Simulation summary

[vdW-DF-cx] Tl3(OH)2Cl (C2/m): heat of formation = -0.85 eV/atom
[r²SCAN] CoGe2 (Cmce): heat of formation = -0.01 eV/atom
[r2SCAN+rVV10] Tl3OBr (Pnma), no spin: heat of formation = -0.61 eV/atom
[HSE06] Ca2BiAlO6 (R-3): heat of formation = -2.28 eV/atom
[HSE06] dolomite-type BaTi(BO3)2: heat of formation = -2.94 eV/atom
[r2SCAN+rVV10] CsGeBr3 (P4mm): heat of formation = -1.24 eV/atom
[r²SCAN] Ti3O4 (I4/mmm): heat of formation = -3.02 eV/atom
[r²SCAN] LiCaVO4 (Cmcm): heat of formation = -2.88 eV/atom
[r2SCAN+rVV10] TaO2 (C2221): heat of formation = -2.84 eV/atom
[r²SCAN] ThCr2Si2-type LaPd2As2: heat of formation = -0.98 eV/atom
[r2SCAN+rVV10] Sr2YSbO6 (Fm-3m): heat of formation = -2.96 eV/atom
[r²SCAN] ordered Mg0.5Cd0.5Se2C2N2 (P-1): heat of formation = 0.03 eV/atom